crystal & case & theory & remark & result \\
\hline
GaN (gallium nitride) & fluorine-on-nitrogen substitution next to an indium-on-gallium substitution, q = +2 & r2SCAN & such values missed their lab check, which had only other elements & initial-state Ga 2p binding-energy shift from the perfect crystal (mean over 2 atoms 2.7 Å from the defect's centre) 1.56 eV; initial-state Ga 2p binding-energy shift from the perfect crystal (one atom 2.8 Å from the defect's centre) 1.54 eV; initial-state Ga 2p binding-energy shift from the perfect crystal (mean over 2 atoms 3.8 Å from the defect's centre) 0.61 eV; initial-state Ga 2p binding-energy shift from the perfect crystal (mean over 2 atoms 4.1 Å from the defect's centre) 0.61 eV \\
β-gallium oxide & zinc-on-gallium substitution next to a zirconium-on-gallium substitution, 0 charge state, on the gallium site with 6 oxygen neighbors between 1.94 and 2.07 Å & r2SCAN & such values missed their lab check, which had only other elements & initial-state Ga 2p binding-energy shift from the perfect crystal (one atom 2.8 Å from the defect's centre) -0.03 eV; initial-state Ga 2p binding-energy shift from the perfect crystal (one atom 4.0 Å from the defect's centre) -0.15 eV; initial-state Ga 2p binding-energy shift from the perfect crystal (one atom 4.5 Å from the defect's centre) -0.25 eV; initial-state Ga 2p binding-energy shift from the perfect crystal (one atom 4.7 Å from the defect's centre) 0.14 eV \\
GaAs (gallium arsenide) & nitrogen-on-arsenic substitution next to a selenium-on-arsenic substitution, q = +1 & r2SCAN & such values missed their lab check, which had only other elements; one k-point can split like atoms by about 0.3 eV & initial-state Ga 2p binding-energy shift from the perfect crystal (one atom 1.3 Å from the defect's centre) 1.02 eV; initial-state Ga 2p binding-energy shift from the perfect crystal (mean over 2 atoms 2.9 Å from the defect's centre) 0.68 eV; initial-state Ga 2p binding-energy shift from the perfect crystal (mean over 2 atoms 3.3 Å from the defect's centre) 0.53 eV; initial-state Ga 2p binding-energy shift from the perfect crystal (one atom 3.9 Å from the defect's centre) 0.65 eV; initial-state Ga 2p binding-energy shift from the perfect crystal (one atom 4.4 Å from the defect's centre) 0.65 eV; initial-state Ga 2p binding-energy shift from the perfect crystal (one atom 5.1 Å from the defect's centre) 0.30 eV \\